Computed values

rev-vdW-DF2 gives the (101) surface of CaAu4Ag2 (I4/mmm) (12.8 Å film) (remark: doubtful: it includes the strain energy of another functional's geometry) a γ_surf of 1.0 J m⁻².
DFT (LDA) predicts that a (0001)-oriented surface of RhPd3As8 (R-3) (6.9 Å film) (remark: doubtful: it includes the strain energy of another functional's geometry) has a γ_surf of 1.5 J m⁻².
DFT (PBEsol) gives a (110)-oriented surface of Hf3Co2Cu (P4/mmm) (4.4 Å film) a γ_surf of 1.8 J m⁻².
PET-OMat-S (machine-learned potential) gives a (10-10)-oriented surface of MgZrAl (P-62m) (20.4 Å film) a γ_surf of 1.4 J m⁻².
PET-MAD-S 1.6 (machine-learned potential) gives a (110)-oriented surface of RhCu4Al5 (P4/m) (9.3 Å film) a γ_surf of 1.6 J m⁻².
r2SCAN+rVV10 predicts that a (101)-oriented surface of Zr4NiBi2 (I4/mcm) (6.9 Å film) (remark: doubtful: it includes the strain energy of another functional's geometry) has a γ_surf of 1.6 J m⁻².
SevenNet-0 (machine-learned potential) predicts that a (110)-oriented surface of Nb2CN (Cmc21) (8.2 Å film) has a γ_surf of 1.8 J m⁻².
HSE12+SOC predicts that a (001)-oriented surface of La2PtN2 (I4/mmm) (12.6 Å film) (remark: doubtful: it includes the strain energy of another functional's geometry) has a γ_surf of 1.4 J m⁻².
DFT (LDA) gives a (10-10)-oriented surface of AuBi2Sb (R-3m) (6.2 Å film) (remark: doubtful: it includes the strain energy of another functional's geometry) a γ_surf of 0.6 J m⁻².
DFT (PBEsol) predicts that a (100)-oriented surface of WRh (Pmma) (11.0 Å film) has a γ_surf of 2.8 J m⁻².
MACE-MPA-0 (machine-learned potential) gives a (100)-oriented surface of BaCo2Ga5 (Immm) (4.0 Å film) a γ_surf of 0.9 J m⁻².
DFT (r2SCAN) gives a (11-20)-oriented surface of TiAlN2 (R-3m) (4.3 Å film) a γ_surf of 3.2 J m⁻².
DFT (PBEsol) gives a (11-20)-oriented surface of Th2N2S (P-3m1) (12.0 Å film) a γ_surf of 1.3 J m⁻².
SevenNet-0 (machine-learned potential) gives a (111)-oriented surface of ZrCd3 (Pm-3m) (10.0 Å film) a γ_surf of 0.8 J m⁻².
hybrid DFT (HSE06) gives a (0001)-oriented surface of ScTi3In3 (P63/m) (11.7 Å film) (remark: doubtful: it includes the strain energy of another functional's geometry) a γ_surf of 1.2 J m⁻².
DFT (LDA) predicts that the (001) surface of wolframite-type MgMoO4 (P2/c) (7.3 Å film) (remark: doubtful: it includes the strain energy of another functional's geometry) has a γ_surf of 1.5 J m⁻².
optB86b-vdW+U+SOC gives a (110)-oriented surface of Mg3Gd (Fm-3m) (7.7 Å film) (remark: not the ground state; doubtful: it includes the strain energy of another functional's geometry) a γ_surf of 1.0 J m⁻².
r2SCAN+SOC gives the (110) surface of HfZrMoZn (F-43m) (4.7 Å film) (remark: doubtful: it includes the strain energy of another functional's geometry) a γ_surf of 1.9 J m⁻².
DFT (PBEsol) gives a (100)-oriented surface of Ba2Sr3Pd (Immm) (6.6 Å film) a γ_surf of 0.5 J m⁻².
DFT (LDA) gives a (100)-oriented surface of Ti2Te3 (C2/m) (18.0 Å film) (remark: doubtful: it includes the strain energy of another functional's geometry) a γ_surf of 0.3 J m⁻².
TM gives the (100) surface of AuSn (Pnma) (8.7 Å film) (remark: doubtful: it includes the strain energy of another functional's geometry) a γ_surf of 0.8 J m⁻².
SevenNet-0 (machine-learned potential) predicts that a (100)-oriented surface of Sc2SbSe (Pnma) (10.2 Å film) has a γ_surf of 1.0 J m⁻².
DFT (r2SCAN) predicts that a (100)-oriented surface of LaNbPO (P4/nmm) (10.0 Å film) has a γ_surf of 1.5 J m⁻².
DFT (r2SCAN) gives a (11-20)-oriented surface of Ba2PI (R-3m) (7.0 Å film) a γ_surf of 0.6 J m⁻².